Calculated properties

Within r2SCAN+rVV10, P63mc PbI2(0001) [4H polytype] on R-3c Al2O3(0001) is found to have an interfacial work of separation of 0.347 J/m^2, a shortest distance across the interface of 2.99 Å and a dipole potential step across the interface of -1.22 eV.

CdBr2 (0001) [P63mc] [4H polytype] on top of SrBr2 (100) [P4/n] was studied in r2SCAN+rVV10, where its interfacial work of separation equals 0.206 J/m^2, its shortest distance across the interface equals 3.43 Å and its dipole potential step across the interface equals -0.594 eV.

Within r2SCAN+rVV10, Au (111) [Fm-3m] on top of ZnS (111)B [F-43m], lattice match 3 (remark: this method failed a lab check: work of separation) is found to have an interfacial work of separation of 0.897 J/m^2.

Within r2SCAN+rVV10, K (100) [Im-3m] on top of La (100) [Fm-3m] is found to have an interfacial work of separation of 0.501 J/m^2, a shortest distance across the interface of 4.21 Å and an interfacial contact potential of -0.591 eV.

Within r2SCAN+rVV10, Fm-3m ThO2(110) on F-43m GaP(110) is found to have an interfacial work of separation of 1.38 J/m^2, a shortest distance across the interface of 1.96 Å and a dipole potential step across the interface of -3.26 eV.

ZrS2 (0001) [P-3m1] on top of TlBr (110) [Pm-3m] was studied in r2SCAN+rVV10, where its interfacial work of separation equals 0.281 J/m^2, its shortest distance across the interface equals 3.35 Å and its dipole potential step across the interface equals -0.0581 eV.

BaNb7O9 (001) [P4/mmm] on top of IrSi (101) [Pnma] was studied in r2SCAN+rVV10, where its interfacial work of separation equals 1.43 J/m^2, its shortest distance across the interface equals 1.86 Å and its interfacial contact potential equals -2.07 eV.

MgF2 (110) [P42/mnm] on top of CdSe (110) [F-43m] was studied in r2SCAN+rVV10, where its interfacial work of separation equals 0.291 J/m^2, its shortest distance across the interface equals 2.43 Å and its dipole potential step across the interface equals -0.0413 eV.

Within r2SCAN+rVV10, ZnS (110) [F-43m] on top of Sc2Se3 (001) [Fddd] is found to have an interfacial work of separation of 1.07 J/m^2, a shortest distance across the interface of 2.44 Å and a dipole potential step across the interface of 0.392 eV.

Ba3MgNb2O9 (0001) [P-3m1] on top of ZnGa2O4 (111) [Fd-3m] was studied in r2SCAN+rVV10, where its interfacial work of separation equals 2.96 J/m^2, its shortest distance across the interface equals 1.93 Å and its dipole potential step across the interface equals -1.64 eV.

Co2FeSi (111) [Fm-3m] on top of CdCl2 (0001) [R-3m] was studied in r2SCAN+rVV10 (remark: this method failed a lab check: work of separation), where its interfacial work of separation equals 0.606 J/m^2.

Within r2SCAN+rVV10, ZnPtF6 (01-12) [R-3] on top of ZnPdF6 (01-12) [R-3] is found to have an interfacial work of separation of 1.11 J/m^2, a shortest distance across the interface of 2.01 Å and a dipole potential step across the interface of -0.0159 eV.

Within r2SCAN+rVV10, C (0001) [P63/mmc] on top of HfB2 (10-11) [P6/mmm] is found to have an interfacial work of separation of 0.456 J/m^2, a shortest distance across the interface of 3.13 Å and an interfacial contact potential of 0.0226 eV.

Within r2SCAN+rVV10, PrOI (001) [P4/nmm] on top of InGaZnO4 (11-20) [R3m] is found to have an interfacial work of separation of 0.291 J/m^2, a shortest distance across the interface of 3.24 Å and a dipole potential step across the interface of -0.408 eV.

La2BiO2 (103) [I4/mmm] on top of Si (110) [Fd-3m], lattice match 4 was studied in r2SCAN+rVV10 (remark: this method failed a lab check: work of separation), where its interfacial work of separation equals 1.54 J/m^2.

Within r2SCAN+rVV10, CdSe (110) [F-43m] on top of SrCN2 (11-20) [R-3m] is found to have an interfacial work of separation of 0.765 J/m^2, a shortest distance across the interface of 2.29 Å and a dipole potential step across the interface of 1.90 eV.